Ru (0001), bare, full inhibitor layer of pinacolborane (bound by HBpin → BC6H12O2* + ½ H2), 1.57 nm² slab cell, inhibitor loading 2.5 molecules/nm² by r2SCAN+rVV10 → mean d(B-Ru) of the bonds to the surface 2.29 Å, mean d(C-Ru) of the bonds to the surface 2.28 Å, mean d(O-Ru) of the bonds to the surface 2.26 Å, mean q_B of the largest adsorbed fragment of each molecule -0.62 e, change in surface dipole moment per simulation cell from the uninhibited surface (positive when its positive end faces outward) 1.80 e Å